Relaxed structures from a DFT study of S on O's site next to interstitial H in SiO2 (P3221)

They can include metastable forms and reference structures, such as a clean host or a free molecule. Learned potentials proposed many of the starting structures, and made any amorphous part.

A periodic cell (HO95SSi48, charge +1), relaxed in HSE06:
145
Lattice="-12.2981 4.2602 0 -2.4596 -12.7805 0 7.3788 4.2602 10.8321" pbc="T T T"
Si -13.469 -6.256 0.018
Si -8.513 -6.268 0.027
Si -6.017 -2.01 0.006
Si -1.196 -2.011 0.081
O -4.607 -10.309 0.638
O -11.997 -6.028 0.618
O -2.134 -6.033 0.645
O -9.485 -1.68 0.569
O -11.982 2.464 0.593
O -7.067 -6.029 0.692
O -4.568 -1.781 0.657
O -7.079 2.515 0.673
O -7.055 -2.474 1.147
O -11.929 -2.412 1.128
O -9.538 1.717 1.116
O -4.616 1.751 1.145
O -2.157 -11.031 1.187
O -9.534 -6.759 1.171
O -4.592 -6.741 1.169
O -2.116 -2.361 1.35
Si -3.618 -10.775 1.817
Si -10.998 -6.512 1.786
Si -6.039 -6.521 1.83
Si -1.09 -6.516 1.774
Si -8.525 -2.216 1.755
Si -10.987 1.984 1.772
Si -6.056 2 1.815
Si -3.619 -2.201 1.886
O -1.513 -7.96 2.362
O -11.504 -7.893 2.434
O -9.098 -3.595 2.358
O -11.518 0.616 2.432
O -6.529 -7.903 2.495
O -4.121 -3.599 2.505
O -6.579 0.623 2.457
O -1.704 0.666 2.516
O -3.525 -9.596 2.92
O -10.959 -5.367 2.921
O -8.459 -1.127 2.941
O 1.391 -1.144 2.915
O -5.956 -5.409 3.003
O -1.058 -5.432 2.979
O -3.639 -1.066 3.026
O -5.95 3.111 2.981
Si -2.498 -8.514 3.504
Si -10.019 -4.213 3.526
Si -7.495 -8.52 3.628
Si -0.131 -4.264 3.609
Si -5.071 -4.23 3.634
Si -7.526 0.003 3.607
Si -9.988 4.258 3.578
Si -2.645 0.03 3.663
O -3.338 -7.229 4.043
O -8.454 -7.371 4.224
O -10.932 -3.077 4.205
O -8.462 1.148 4.239
O 1.368 1.146 4.205
O -6.018 -3.129 4.305
O -1.081 -3.141 4.261
O -3.57 1.165 4.329
O -1.683 -9.132 4.746
O -9.078 -4.845 4.673
O 0.812 -4.861 4.777
O -4.106 -4.83 4.813
O -6.613 -0.626 4.779
O -1.707 -0.641 4.788
O -9.07 3.642 4.752
O -4.125 3.673 4.834
Si -3.357 -6.163 5.224
Si -8.599 -6.219 5.331
Si 1.359 -6.244 5.389
Si -6.078 -1.985 5.446
Si -1.168 -2.018 5.42
Si -8.55 2.263 5.401
Si 1.295 2.251 5.373
Si -3.645 2.273 5.488
O -2.004 -5.958 6.029
O -7.141 -5.911 5.996
O -9.476 -1.777 6.018
O 2.736 2.502 6.034
O 0.279 -1.758 6.07
O -4.615 -1.739 6.072
O -7.104 2.504 6.068
O -2.19 2.482 6.144
O 0.291 1.741 6.522
O -7.105 6.073 6.519
O 0.401 -6.763 6.587
O -7.05 -2.489 6.63
O -2.173 -2.541 6.57
O 2.742 -2.5 6.553
S -4.531 -7.323 6.667
O -4.658 1.817 6.652
Si -1.039 -6.508 7.229
Si -8.527 -2.27 7.229
Si -3.614 -2.257 7.225
Si 1.301 -2.247 7.217
Si -1.125 1.968 7.24
Si 3.742 2.014 7.193
Si -6.412 -6.44 7.299
Si -6.144 1.977 7.25
O -1.635 -7.881 7.828
H -3.946 -6.906 7.811
O -6.643 0.566 7.838
O 3.265 0.624 7.845
O -9.047 -3.662 7.854
O -4.164 -3.638 7.863
O 0.796 -3.627 7.874
O -1.618 0.59 7.892
O -4.585 5.022 7.901
O -1.037 -5.407 8.395
O 3.787 -5.425 8.404
O -6.07 -5.345 8.389
O -3.511 -1.154 8.394
O 1.393 -1.128 8.374
O -0.976 3.094 8.397
O 3.814 3.128 8.354
O -6.15 3.035 8.475
Si 2.309 -8.538 9.013
Si -0.113 -4.25 9.046
Si -5.085 -4.231 9.04
Si -7.561 -0.025 9.029
Si -2.572 -0.019 9.042
Si 2.343 -0.001 9.016
Si -0.034 4.234 9.033
Si -5.279 4.213 9.121
O -0.987 5.396 9.646
O 1.386 -7.395 9.666
O -6.025 -3.122 9.697
O -1.058 -3.129 9.701
O 3.829 -3.128 9.676
O -3.499 1.141 9.66
O 1.418 1.145 9.669
O 6.089 0.993 9.903
O -4.143 -4.929 10.142
O -4.114 3.649 10.078
O 0.82 -4.885 10.193
O -6.62 -0.631 10.191
O -1.648 -0.63 10.209
O 3.274 -0.624 10.175
O 5.699 3.582 10.156
O 0.903 3.656 10.189
Si 1.318 -6.276 10.826
Si 3.786 -2.002 10.829
Si -3.563 2.301 10.774
Si -1.131 6.505 10.83

A periodic cell (HO95SSi48, net moment 1 μB), relaxed in HSE06:
145
Lattice="-12.2981 4.2602 0 -2.4596 -12.7805 0 7.3788 4.2602 10.8321" pbc="T T T"
Si -10.993 -1.979 -0.001
Si -6.081 -2.015 0.025
Si -1.207 -1.972 0.036
Si -8.571 2.243 0.024
O -4.627 -10.279 0.628
O -12.007 -6.006 0.636
O -2.189 -6.019 0.632
O -12.05 2.718 0.585
O -7.103 -6.013 0.667
O -4.625 -1.791 0.674
O -9.537 -1.75 0.651
O -7.135 2.444 0.715
O -2.173 -11.007 1.145
O -9.557 -6.809 1.121
O -4.639 -6.755 1.146
O -12.035 -2.495 1.119
O -9.641 1.779 1.137
O -4.631 1.769 1.102
O -7.097 -2.545 1.157
O -2.151 -2.549 1.212
Si -11.097 2.102 1.732
Si -3.627 -10.771 1.794
Si -11.004 -6.556 1.771
Si -6.083 -6.514 1.81
Si -1.181 -6.523 1.784
Si -8.538 -2.251 1.818
Si -3.612 -2.269 1.836
Si -6.055 1.98 1.817
O 0.467 -3.504 2.211
O -11.564 -7.932 2.388
O -1.681 -7.907 2.43
O -6.586 -7.898 2.454
O -9.095 -3.612 2.47
O -4.13 -3.644 2.489
O -6.48 0.588 2.501
O -1.686 0.64 2.459
H -10.737 -1.307 2.844
O -3.555 -9.649 2.95
O -10.891 -5.471 2.953
O -5.996 -5.407 2.979
O -1.142 -5.417 2.972
O 1.338 -1.155 2.984
O -8.371 -1.13 2.963
O -3.542 -1.127 2.973
O -5.965 3.104 2.968
Si -0.296 -4.15 3.475
Si -7.504 -8.53 3.617
Si -2.606 -8.525 3.598
Si -9.989 -4.317 3.606
Si -5.06 -4.277 3.639
Si -7.447 -0.007 3.645
Si -2.621 0.022 3.62
Si -10.001 4.251 3.588
O -1.24 -3.051 4.191
O 1.368 1.129 4.24
O -8.456 -7.41 4.268
O -3.527 -7.384 4.256
O -11.002 -3.277 4.309
O -5.993 -3.141 4.293
O -8.347 1.172 4.267
O -3.564 1.157 4.263
O -9.012 -4.91 4.741
O -9.026 3.654 4.722
O -1.672 -9.154 4.75
O -4.125 -4.901 4.795
O -6.584 -0.655 4.842
O -1.695 -0.572 4.8
O -4.102 3.653 4.78
S 1.21 -4.487 4.888
Si -8.506 -6.278 5.413
Si -3.594 -6.281 5.429
Si -1.177 -1.972 5.4
Si -8.484 2.304 5.407
Si -3.603 2.27 5.432
Si 1.31 2.25 5.397
Si 1.37 -6.465 5.502
Si -6.02 -2.029 5.458
O -7.049 -6.034 6.049
O -4.547 -1.768 6.046
O 0.304 -1.755 5.999
O 2.776 2.48 6.015
O -2.137 -6.046 6.073
O -9.446 -2.144 6.112
O -2.143 2.487 6.07
O -7.048 2.578 6.079
O 0.299 -6.862 6.629
O -4.596 -6.787 6.586
O -2.112 -2.481 6.611
O 2.795 -2.416 6.571
O -4.608 1.798 6.601
O 0.32 1.769 6.575
O -7.057 6.045 6.583
O -6.943 -2.55 6.675
Si -6.051 -6.519 7.22
Si -3.574 -2.247 7.24
Si 1.316 -2.208 7.176
Si -1.134 1.997 7.229
Si 3.777 2.037 7.197
Si -6.063 2.05 7.241
Si -1.146 -6.525 7.252
Si -8.408 -2.381 7.31
O -1.688 -7.872 7.935
O -4.093 -3.623 7.888
O 0.838 -3.566 7.892
O -1.645 0.618 7.881
O -6.599 0.667 7.864
O 3.279 0.676 7.888
O -4.133 4.901 7.882
O -8.846 -3.723 8.071
O 3.857 -5.395 8.332
O 1.356 -1.054 8.304
O 3.816 3.215 8.296
O -5.967 -5.387 8.363
O -1.033 -5.359 8.356
O -3.534 -1.116 8.388
O -1.066 3.111 8.393
O -5.999 3.154 8.415
Si -5.041 -4.255 9.028
Si -0.119 -4.208 9.012
Si -7.526 0.008 9.005
Si -2.598 0.021 9.037
Si 2.31 0.032 9.003
Si 2.286 -8.5 9.056
Si -5.061 4.297 9.052
Si -0.159 4.252 9.071
O 1.372 -7.286 9.586
O -1.078 -3.079 9.639
O -5.988 -3.127 9.674
O 3.817 -3.141 9.667
O -3.528 1.176 9.659
O 1.381 1.162 9.667
O -5.985 5.449 9.697
O -1.118 5.371 9.712
O -4.112 -4.888 10.186
O 0.788 -4.82 10.198
O -6.593 -0.625 10.158
O -1.692 -0.603 10.217
O 3.217 -0.639 10.154
O 0.773 3.636 10.235
O -4.121 3.671 10.201
O 5.472 3.617 10.318
Si 1.3 -6.221 10.799
Si -6.079 -1.997 10.821
Si -1.165 -1.995 10.827
Si 3.74 -2.009 10.812

A periodic cell (HO95SSi48, net moment 1 μB), relaxed in HSE06:
145
Lattice="-12.2981 4.2602 0 -2.4596 -12.7805 0 7.3788 4.2602 10.8321" pbc="T T T"
Si -6.05 -10.573 0.017
Si -3.608 -6.255 0.009
Si -1.123 -2 0.005
Si -8.657 2.238 0.109
O -12.01 -6.052 0.564
O -7.117 -6.125 0.57
O -4.59 -1.643 0.615
O -7.131 2.473 0.587
O -4.63 -10.344 0.728
O -2.167 -6.026 0.687
O -9.521 -1.764 0.655
O -11.981 2.473 0.691
O -9.586 -6.868 1.086
O -4.634 -6.764 1.142
O -11.992 -2.479 1.15
O -7.019 -2.457 1.13
O -2.167 -2.478 1.139
O -4.668 1.71 1.107
O -2.147 -11.003 1.214
O -9.539 1.849 1.395
Si -11.024 -6.545 1.739
Si -6.104 -6.542 1.751
Si -1.14 -6.535 1.822
Si -8.477 -2.274 1.774
Si -3.621 -2.214 1.773
Si -6.115 1.986 1.75
Si -3.6 -10.805 1.873
Si -11.046 2.028 1.923
O -8.905 -3.729 2.323
O -11.615 -7.864 2.442
O -6.571 -7.916 2.442
O -1.633 -7.938 2.445
O -4.208 -3.592 2.363
O -6.643 0.623 2.421
O 0.736 -3.622 2.535
O -1.612 0.589 2.539
O -10.889 -5.38 2.847
O -6.085 -5.364 2.854
O -6.013 3.117 2.896
O -3.533 -9.667 3.011
O -1.066 -5.449 3.014
O -8.436 -1.192 2.974
O -3.53 -1.141 2.97
O 1.26 -1.095 3.065
Si -9.901 -4.274 3.464
Si -5.151 -4.23 3.505
Si -7.533 -8.546 3.57
Si -2.576 -8.525 3.616
Si -7.53 -0.016 3.606
Si -10.028 4.28 3.64
Si -0.164 -4.301 3.688
Si -2.588 -0.035 3.661
O -10.734 -3.001 3.991
O -8.469 -7.395 4.193
O -3.505 -7.352 4.203
O -6.076 -3.103 4.188
O -8.469 1.106 4.277
O -3.52 1.117 4.287
O -1.127 -3.203 4.36
O 1.362 1.133 4.357
O -9.077 -4.899 4.698
O -4.228 -4.872 4.655
O -9.006 3.64 4.71
O -4.165 3.606 4.744
O -1.662 -9.14 4.791
O 0.819 -4.899 4.822
O -1.705 -0.692 4.835
O -6.556 -0.607 4.751
Si -8.556 -6.276 5.347
Si 1.48 -6.292 5.284
Si -3.685 -6.221 5.326
Si -6.054 -2.004 5.371
Si -8.504 2.273 5.391
Si -3.617 2.254 5.423
Si -1.18 -2.061 5.497
Si 1.284 2.275 5.486
O -7.121 -6.009 6.014
O -4.568 -1.829 5.965
O -9.383 -1.725 5.961
O -7.043 2.502 6.025
O -2.292 -5.885 6.069
O 0.282 -1.808 6.112
O -2.173 2.527 6.083
O 2.74 2.496 6.135
O -4.695 -6.763 6.468
O -7.09 5.992 6.5
S 0.37 -7.432 6.613
O -6.993 -2.479 6.592
O 2.795 -2.409 6.577
O -4.608 1.763 6.594
O -2.171 -2.541 6.68
O 0.272 1.831 6.658
Si -6.122 -6.52 7.168
Si -3.663 -2.263 7.226
Si -8.468 -2.243 7.193
Si 1.352 -2.208 7.247
Si -6.071 2.01 7.215
Si 3.806 1.983 7.235
Si -1.208 1.995 7.263
Si -2.059 -6.163 7.648
O -1.711 0.576 7.83
O -4.157 4.876 7.823
O -8.97 -3.623 7.852
O -4.233 -3.587 7.934
O -6.592 0.633 7.863
O 3.316 0.595 7.876
O -2.096 -7.751 7.97
O 0.969 -3.585 7.962
O -0.71 -5.482 8.204
O -6.043 -5.416 8.338
O 3.832 -5.374 8.346
O -3.653 -1.092 8.33
H -3.132 -5.562 8.397
O 1.378 -1.059 8.376
O -6.013 3.127 8.377
O 3.967 3.059 8.419
O -1.222 3.029 8.503
Si 2.403 -8.522 9.012
Si -0.003 -4.293 9.016
Si -7.533 0.013 9.015
Si -2.642 -0.036 8.997
Si 2.353 0.032 9.036
Si -5.054 4.254 9.013
Si -5.166 -4.277 9.056
Si -0.374 4.23 9.152
O -1.086 -3.261 9.622
O 1.455 -7.409 9.68
O -6.132 -3.161 9.693
O 3.85 -3.097 9.667
O -3.516 1.111 9.7
O 1.451 1.211 9.65
O -5.966 5.395 9.685
O -1.357 5.244 9.927
O -1.709 -0.75 10.099
O -4.104 3.62 10.149
O 0.86 -4.906 10.225
O -6.63 -0.634 10.183
O 3.253 -0.609 10.209
O 0.75 3.678 10.167
O 5.807 3.655 10.177
O -4.3 -4.93 10.26
Si -1.191 -2.119 10.762
Si -6.121 -2.016 10.828
Si -3.593 2.255 10.829
Si 1.344 2.328 10.803

A periodic cell (HO95SSi48, charge -1), relaxed in HSE06:
145
Lattice="-12.2981 4.2602 0 -2.4596 -12.7805 0 7.3788 4.2602 10.8321" pbc="T T T"
Si -8.533 -6.285 0.03
Si -1.148 -2.028 0.066
Si -8.539 2.243 0.093
O -4.586 -10.274 0.624
O -11.999 -6.131 0.584
O -9.474 -1.634 0.578
O -11.96 2.405 0.649
O -7.081 -6.033 0.679
O -2.139 -6.033 0.66
O -4.583 -1.788 0.651
O -7.045 2.491 0.666
O -2.15 -11.135 1.105
O -4.612 -6.737 1.148
O -11.916 -2.366 1.083
O -9.522 -6.795 1.19
O -7.066 -2.461 1.156
O -4.578 1.741 1.155
O -2.118 -2.42 1.293
O -9.483 1.681 1.294
Si -3.564 -10.781 1.767
Si -11.008 -6.548 1.765
Si -6.051 -6.508 1.825
Si -1.065 -6.508 1.763
Si -8.533 -2.188 1.764
Si -10.961 1.984 1.845
Si -6.031 1.994 1.803
Si -3.608 -2.233 1.854
O -1.438 -7.967 2.337
O -9.116 -3.556 2.378
O -11.472 -7.892 2.513
O -6.53 -7.89 2.499
O -4.111 -3.619 2.494
O 0.798 -3.626 2.537
O -6.556 0.619 2.456
O -1.712 0.693 2.487
O -3.428 -9.603 2.868
O -10.972 -5.351 2.854
O -8.478 -1.091 2.941
O -5.982 -5.372 2.969
O -1.036 -5.427 2.96
O -3.594 -1.09 2.986
O 1.366 -1.107 2.963
O -5.948 3.113 2.958
Si -2.457 -8.478 3.477
Si -10.043 -4.226 3.518
Si -7.491 -8.531 3.626
Si -5.061 -4.238 3.642
Si -7.537 0.038 3.593
Si -2.628 0.023 3.63
Si -9.995 4.279 3.625
Si -0.15 -4.278 3.658
O -3.276 -7.18 3.962
O -8.454 -7.398 4.238
O -10.979 -3.117 4.217
O -8.451 1.2 4.226
O 1.373 1.179 4.245
O -1.122 -3.169 4.302
O -5.989 -3.088 4.271
O -3.59 1.108 4.32
O -9.103 -4.882 4.647
O -1.658 -9.091 4.739
O -1.651 -0.632 4.731
O -4.14 -4.865 4.811
O 0.771 -4.9 4.828
O -6.653 -0.595 4.772
O -4.138 3.595 4.793
O -9.099 3.658 4.817
Si -3.475 -6.251 5.279
Si -8.574 -6.23 5.341
Si 1.293 -6.302 5.422
Si -1.184 -2.008 5.423
Si -6.07 -1.948 5.416
Si -8.551 2.273 5.424
Si 1.307 2.308 5.393
Si -3.653 2.224 5.478
O -2.048 -5.969 5.985
O -7.143 -5.905 5.987
O -9.528 -1.848 6.023
O -4.61 -1.591 5.982
O 0.28 -1.783 6.057
O -2.194 2.363 6.132
O -7.116 2.51 6.11
O 2.749 2.554 6.056
S -4.588 -7.461 6.54
O -7.117 6.057 6.504
O 0.32 -6.809 6.604
O -7.058 -2.465 6.577
O 2.739 -2.532 6.556
O -2.204 -2.431 6.585
O -4.674 1.787 6.644
O 0.316 1.816 6.556
Si -6.315 -6.518 7.237
Si -1.146 -6.505 7.216
Si -8.525 -2.303 7.206
Si 1.294 -2.266 7.21
Si -3.678 -2.136 7.194
Si 3.754 2.025 7.2
Si -6.142 1.958 7.275
Si -1.116 1.979 7.262
O -4.342 -3.408 7.805
O -6.649 0.541 7.835
O 3.239 0.638 7.836
O -4.621 4.932 7.759
O -1.706 -7.856 7.879
O -9.023 -3.691 7.851
O 0.801 -3.634 7.886
O -1.504 0.577 7.941
H -3.896 -5.493 8.296
O -3.542 -0.999 8.331
O -6.207 -5.442 8.397
O -1.052 -5.389 8.369
O 3.76 -5.437 8.36
O 1.388 -1.133 8.352
O -1.045 3.091 8.426
O 3.857 3.105 8.39
O -6.127 2.988 8.521
Si -4.882 -4.53 8.909
Si 2.357 -8.552 9.032
Si -0.13 -4.265 9.039
Si -7.528 -0.113 9.025
Si -2.547 0.024 9.039
Si 2.344 -0.019 9.007
Si -5.244 4.229 9.051
Si -0.139 4.27 9.057
O -5.943 -3.355 9.637
O -3.437 1.223 9.63
O 1.429 -7.403 9.673
O 3.888 -3.224 9.734
O -1.059 -3.128 9.693
O 1.419 1.091 9.711
O 6.133 1.023 9.836
O -1.069 5.324 9.819
O -6.575 -0.815 10.1
O 3.305 -0.688 10.113
O 0.877 3.621 10.139
O -4.085 3.714 10.053
O 0.801 -4.903 10.188
O -1.702 -0.65 10.234
O 5.73 3.592 10.197
O -4.246 -4.898 10.438
Si -6.044 -2.225 10.722
Si -3.538 2.37 10.749
Si 1.341 -6.279 10.824
Si 3.802 -2.045 10.823
Si 1.344 2.251 10.828
